First-principles data

Formula; System; Theory; Remark; Stable charge across the gap of amorphous InGaZn4O7 [e]
an O vacancy near the interface of amorphous HfO2 on amorphous InGaZn4O7; 0.1 Å into the amorphous InGaZn4O7 from interface 2, at a site bonded to 2 Hf + 1 Zn; HSE06; "one site in one model; shallow levels aren't counted; a lower structure may be missing"; 2
Zn vacancy decorated with 2 H near the a-Al2O3/a-InGaZn4O7 heterointerface; z = 2.4 Å into amorphous InGaZn4O7, with z = 0 at interface 1; r2SCAN; "one site in one model; shallow levels aren't counted"; 0.00